compound  case  functional  remark  ¹⁷O quadrupole coupling C_Q (eQV_zz/h) [MHz]
a-InGaZnO4 (low density, 5.24 g/cc)  O atom (bonded to 1 Ga and 2 Zn; to 1 In, 1 Ga and 2 Zn without the defect; 3.09 Å from the defect) at interstitial H (charge -1; as a hydroxyl; nearest metals Zn at 2.4 Å, Zn at 2.5 Å, Zn at 2.6 Å, In at 3.1 Å and Ga at 3.3 Å)  HSE06 on r2SCAN geometries  such values missed their lab check; a learned potential made the glass; metals trap two of the electrons, and in HSE06 such forms are almost never as stable as charge +1; includes a lasting rearrangement of the glass  5.28